[RPBE] SmIrIn (space group #189), (11-21) surface plane: RPBE-calculated carbon adsorption energy ΔE_C* = 2.52 eV
[RPBE] ScNbSi2 (space group #11): RPBE-calculated carbon adsorption energy ΔE_C* = 2.15 eV
[RPBE] Rh4As3Se5 (space group #146), (10-11) surface plane: RPBE-calculated carbon adsorption energy ΔE_C* = 3.65 eV, E_ads of CH3 (RPBE) = 0.57 eV, C adsorption energy minus CH3 adsorption energy (RPBE) = 3.07 eV
[RPBE] Sr2PtGa3 (space group #187), (0001) surface plane: RPBE-calculated carbon adsorption energy ΔE_C* = 3.60 eV
[RPBE] Mo2BC (space group #63), (010) surface plane: RPBE-calculated carbon adsorption energy ΔE_C* = 2.80 eV
[RPBE] half-Heusler ZrRuTe, (110) surface plane: RPBE-calculated carbon adsorption energy ΔE_C* = 2.84 eV
[RPBE] Pd2GaSn3 (space group I-42d), (112) surface: RPBE-calculated carbon adsorption energy ΔE_C* = 4.17 eV, E_ads of CH3 (RPBE) = 0.79 eV, C adsorption energy minus CH3 adsorption energy (RPBE) = 3.38 eV
[RPBE] Li8TaO6 (space group #2), (001) surface plane: RPBE-calculated carbon adsorption energy ΔE_C* = 5.00 eV
[RPBE] Ac2NiN (space group #63), (010) surface plane: RPBE-calculated carbon adsorption energy ΔE_C* = 2.42 eV
[RPBE] LuPtSn (space group P-62m), (11-21) surface: RPBE-calculated carbon adsorption energy ΔE_C* = 3.26 eV, E_ads of CH3 (RPBE) = 0.76 eV, C adsorption energy minus CH3 adsorption energy (RPBE) = 2.50 eV
[RPBE] Rh2GaAs (space group #4), (10-1) surface plane: RPBE-calculated carbon adsorption energy ΔE_C* = 2.69 eV
[RPBE] ordered NiGe0.5Si0.5 (space group #11): RPBE-calculated carbon adsorption energy ΔE_C* = 3.11 eV